1. RhAl (Pm-3m), free-standing (110) slab, 0.63 nm thick,, thickness: 3 atomic layers, top-side adsorbate: ordered H at 8 atoms/nm², temperature: 300 K, transport direction: [001]: r2SCAN meta-GGA (remark: not checked against measurements) width-normalized ballistic conductance at ΔEF = -0.2 eV 6.59 G₀/nm, width-normalized ballistic conductance at ΔEF = -0.1 eV 6.00 G₀/nm, width-normalized ballistic conductance at ΔEF = +0.1 eV 6.03 G₀/nm, width-normalized ballistic conductance at ΔEF = +0.2 eV 5.87 G₀/nm
2. Ge(111)-H surface, reaction Si2H6(g) + H* → Si2H5* + H2(g) (exchange with a surface group; the molecule's Si atom gives one of its own H atoms to the leaving group, and takes the surface's) at a surface Ge atom, in-plane supercell area 1.25 nm²: ωB97M-V//r2SCAN+rVV10 with a CCSD(T) cluster correction (remark: not checked against measurements) ΔE‡ (from the adsorbed state) 2.30 eV, transition-state energy relative to the separated reactants 2.03 eV, reverse barrier height with respect to the products in their adsorbed state 2.54 eV, energetic span of the reaction path, desorption included (largest rise from any state to a later one) 2.30 eV
3. short-circuited Hf(0001)/Hf0.5Zr0.5O2(001)/Hf(0001) capacitor with a polar Pca2_1 film, thickness: 8 cation planes, alloy: ordered, electrodes: hcp Hf strained to the film, model: abrupt single-domain, P reference: cubic fluorite: r2SCAN+rVV10 (remark: not checked against measurements; the electrode is strained by up to 5.1%) P⊥ (E = 0, mid-film structure, vs. cubic fluorite) 59.6 μC cm⁻², electric displacement field (D) at the film midplane 60.7 μC cm⁻², perpendicular strain ε⊥ at the centre of the film, measured from bulk with the same in-plane lattice -0.3 %
4. the gas-phase dissociation MoOCl2⁻ → MoOCl + Cl⁻: ωB97M-V//ωB97X-D3(BJ) (remark: not checked against measurements) dissociation energy (T = 0 K) 3.03 eV
5. rutile cell of 8 TiO2 formula units with 2 Ti replaced with Sc and 1 O atom removed, lowest arrangement found, (110) film clamped to the lattice of IrO2, space group Imm2, the ideal rutile cell's axes a ≤ b, single domain at 0 K and fixed strain: DFT-LDA (remark: the same calculation in r2SCAN+rVV10 missed its lab check; for one orientation of the dopants; undoped rutile TiO2 comes out much too soft) avg. static dielectric constant κ 40.3, static dielectric constant εs normal to the film plane 21.3, static relative permittivity along the a axis 32.1, total (electronic + ionic) dielectric constant along b 32.1, total (ionic + electronic) dielectric constant in the c direction 56.8
6. a shorted capacitor of polar (Pca21) HfO2 (001) between RuAl(110) electrodes, 8 cation planes thick, CsCl-type RuAl strained to fit the film, abrupt single-domain model, polarization counted from cubic fluorite: r2SCAN+rVV10 (remark: not checked against measurements) second in-plane principal strain ε2 of the electrode lattice-matched to the film (tension positive) 1.1 %, major principal strain imposed on the electrode to fit the film (positive in tension) 3.0 %
7. α-cristobalite SiO2(101) with 4.9 single silanols per nm², reaction O-Hf(MeCp)2(OMe)* → O-HfH(MeCp)2* + H2C=O (β-hydride elimination; following O-H* + Hf(MeCp)2Me(OMe) → O-Hf(MeCp)2(OMe)* + CH4; the grafted Hf is bonded to one O of the surface), 1.63 nm² cell: rev-vdW-DF2//r2SCAN+rVV10 (remark: not checked against measurements) energy change of reaction, final state = separated products 2.41 eV, E_rxn, adsorbed final state, no desorption 2.21 eV, energy of desorption of the gaseous product 0.20 eV
8. Nb at the Mo(110)/TiN(111) coincidence interface with Ti-terminated TiN, 0.98 nm² of interface per solute atom, surface cell ratio 14:13, relative rotation 0.8°, residual TiN strain 0.2% / -2.7%: DFT (PBEsol) (remark: not checked against measurements; an idealized interface, with no sites tried inside the TiN) segregation energy at the most stable site, relative to a substitutional site in bulk Mo (negative = favorable segregation) 0.06 eV